At the r2SCAN level, an O atom (bonded to 3 In and 1 Zn; 2.53 Å from the defect) at an O vacancy (charge +2; the missing O was bonded to 4 In; nearest metals In at 2.1 Å, In at 2.2 Å, In at 2.5 Å, In at 2.6 Å and Zn at 3.4 Å) in amorphous In-Ga-Zn oxide (In:Ga:Zn = 10:1:1) (remark: not checked against measurements; a learned potential made the glass; without the cell's charged background, about 0.2 eV higher per unit of positive charge; with the core hole its sign may differ) shows a ΔE_B(O 1s, initial state) with respect to the pristine-film O average of 0.32 eV and an O 1s binding energy shift in the initial-state approximation, relative to the same atom without the defect of 0.34 eV.
According to r2SCAN, an O atom (neighbours Ga at 1.85 Å (which has 4 O), Ga at 1.91 Å (3 O), Zn at 1.94 Å (4 O); 3.21 Å from the defect) at an O vacancy (charge 0; the missing O was bonded to 3 Ga; nearest metals Ga at 1.4 Å, Ga at 1.7 Å, Ga at 2.4 Å, Zn at 3.4 Å and Zn at 3.7 Å) in amorphous oxide of Ga and Zn in the atomic ratio 1:2 (remark: not checked against measurements; a learned potential made the glass; includes a lasting rearrangement of the glass; with the core hole its sign may differ) has a ΔE_B(O 1s, initial state) with respect to the pristine-film O average of 0.01 eV and an O 1s binding energy shift in the initial-state approximation, relative to the same atom without the defect of -0.52 eV.
According to r2SCAN, an O atom (bonded to 3 In and 1 Ga; 3.79 Å from the defect) at interstitial H (charge +1; as a hydroxyl; nearest metals In at 2.5 Å, In at 2.6 Å, In at 2.7 Å, Ga at 2.8 Å and Ga at 2.8 Å) in amorphous oxide of In and Ga in the atomic ratio 1:1 (remark: not checked against measurements; a learned potential made the glass; includes a lasting rearrangement of the glass; without the cell's charged background, about 0.2 eV higher per unit of positive charge; with the core hole its sign may differ) has a ΔE_B(O 1s, initial state) with respect to the pristine-film O average of 0.38 eV and an O 1s binding energy shift in the initial-state approximation, relative to the same atom without the defect of 0.02 eV.
According to r2SCAN, an O atom (bonded to 3 Ga; 3.43 Å from the defect) at an O vacancy (charge 0; the missing O was bonded to 2 Ga and 1 Zn; nearest metals Ga at 1.5 Å, Ga at 1.6 Å, Zn at 2.7 Å, Ga at 3.0 Å and Ga at 3.5 Å) in amorphous oxide with a metal composition of In:Ga:Zn = 1:4:1 (remark: not checked against measurements; a learned potential made the glass; with the core hole its sign may differ) has a ΔE_B(O 1s, initial state) with respect to the pristine-film O average of 0.01 eV and an O 1s binding energy shift in the initial-state approximation, relative to the same atom without the defect of 0.12 eV.
At the r2SCAN level, an O atom (bonded to 3 In and 1 Zn; 4.00 Å from the defect) at an O vacancy (charge +2; the missing O was bonded to 3 In; nearest metals In at 2.1 Å, In at 2.1 Å, In at 2.7 Å, Zn at 3.0 Å and In at 3.8 Å) in amorphous oxide of In and Zn in the atomic ratio 5:1 (remark: not checked against measurements; a learned potential made the glass; without the cell's charged background, about 0.2 eV higher per unit of positive charge; with the core hole its sign may differ) shows a ΔE_B(O 1s, initial state) with respect to the pristine-film O average of 0.11 eV and an O 1s binding energy shift in the initial-state approximation, relative to the same atom without the defect of 0.17 eV.
At the r2SCAN level, an O atom (bonded to 2 In and 2 Zn; 3.34 Å from the defect) at an O vacancy (charge +2; the missing O was bonded to 1 In and 3 Zn; nearest metals Zn at 2.1 Å, Zn at 2.1 Å, In at 2.5 Å, Zn at 2.8 Å and In at 3.3 Å) in amorphous In-Zn oxide (In:Zn = 1:3) (remark: not checked against measurements; a learned potential made the glass; without the cell's charged background, about 0.2 eV higher per unit of positive charge; with the core hole its sign may differ) shows a ΔE_B(O 1s, initial state) with respect to the pristine-film O average of 0.29 eV and an O 1s binding energy shift in the initial-state approximation, relative to the same atom without the defect of 0.12 eV.
According to r2SCAN, interstitial H (charge -1) in amorphous oxide of In and Zn in the atomic ratio 1:5 (remark: not checked against measurements; a learned potential made the glass; without the cell's charged background, about 0.2 eV higher per unit of positive charge; with the core hole its sign may differ; some sites aren't minima in HSE06; some sites include a lasting rearrangement of the glass; most sites probably have a lower form) has a site-averaged initial-state chemical shift of the O 1s binding energy (mean for neighbouring O atoms up to 4 Å from the defect, relative to their own defect-free values, 24 defect sites) of -0.08 eV, a ΔBE(O 1s) (initial state, with defect minus without for the same atoms, mean over O at r ≤ 4 Å from the defect, min over 24 sites) of -0.24 eV and an initial-state O 1s BE shift (avg. over O within 4 Å of the defect vs. same atoms without it, max. of 24 sites) of 0.18 eV.
At the r2SCAN level, an O atom (neighbours Ga at 1.81 Å (which has 4 O), In at 2.07 Å (4 O), In at 2.42 Å (6 O); 2.03 Å from the defect) at an O vacancy (charge +2; the missing O was bonded to 1 In and 2 Ga; nearest metals Ga at 2.0 Å, In at 2.4 Å, Ga at 3.0 Å, Ga at 3.1 Å and Ga at 3.2 Å) in amorphous oxide with a metal composition of In:Ga:Zn = 1:2:1 (remark: not checked against measurements; a learned potential made the glass; without the cell's charged background, about 0.2 eV higher per unit of positive charge; with the core hole its sign may differ) shows a ΔE_B(O 1s, initial state) with respect to the pristine-film O average of -0.18 eV and an O 1s binding energy shift in the initial-state approximation, relative to the same atom without the defect of 0.74 eV.
At the r2SCAN level, an O atom (neighbours Zn at 2.00 Å (which has 4 O), In at 2.11 Å (5 O), Zn at 2.15 Å (4 O), In at 2.22 Å (5 O); 3.76 Å from the defect) at an O vacancy holding one H (charge -1; as H on metal; the missing O was bonded to 2 In and 2 Zn; nearest metals In at 1.6 Å, In at 2.0 Å, Zn at 2.1 Å, Zn at 3.2 Å and Zn at 3.5 Å) in amorphous oxide with a metal composition of In:Ga:Zn = 5:1:3 (remark: not checked against measurements; a learned potential made the glass; metals trap two of the electrons, and in HSE06 such forms are almost never as stable as charge +1; without the cell's charged background, about 0.2 eV higher per unit of positive charge; with the core hole its sign may differ) shows a ΔE_B(O 1s, initial state) with respect to the pristine-film O average of 0.38 eV and an O 1s binding energy shift in the initial-state approximation, relative to the same atom without the defect of 0.49 eV.
According to r2SCAN, an O atom (bonded to 3 In and 1 Zn; 3.59 Å from the defect) at an O vacancy (charge 0; the missing O was bonded to 3 In and 1 Zn; nearest metals Zn at 1.6 Å, In at 2.0 Å, In at 2.0 Å, In at 2.9 Å and In at 3.1 Å) in amorphous oxide of In and Zn in the atomic ratio 1:1 (remark: not checked against measurements; a learned potential made the glass; with the core hole its sign may differ) has a ΔE_B(O 1s, initial state) with respect to the pristine-film O average of 0.06 eV and an O 1s binding energy shift in the initial-state approximation, relative to the same atom without the defect of -0.15 eV.
According to r2SCAN, an O atom (bonded to 2 In and 2 Zn; to 2 In and 1 Zn without the defect; 2.60 Å from the defect) at interstitial H (charge +1; as a hydroxyl; nearest metals Zn at 2.2 Å, In at 2.5 Å, Zn at 2.5 Å, In at 2.5 Å and In at 2.6 Å) in amorphous oxide with a metal composition of In:Ga:Zn = 5:1:6 (remark: not checked against measurements; a learned potential made the glass; without the cell's charged background, about 0.2 eV higher per unit of positive charge; with the core hole its sign may differ) has a ΔE_B(O 1s, initial state) with respect to the pristine-film O average of 0.30 eV and an O 1s binding energy shift in the initial-state approximation, relative to the same atom without the defect of 0.60 eV.
According to r2SCAN, an O atom (bonded to 1 In and 2 Ga; 3.87 Å from the defect) at interstitial H (charge +1; as a hydroxyl; nearest metals Ga at 2.5 Å, Ga at 2.6 Å, Ga at 2.8 Å, Ga at 2.9 Å and In at 3.1 Å) in amorphous In-Ga oxide (In:Ga = 1:2) (remark: not checked against measurements; a learned potential made the glass; includes a lasting rearrangement of the glass; without the cell's charged background, about 0.2 eV higher per unit of positive charge; with the core hole its sign may differ) has a ΔE_B(O 1s, initial state) with respect to the pristine-film O average of -0.20 eV and an O 1s binding energy shift in the initial-state approximation, relative to the same atom without the defect of 0.46 eV.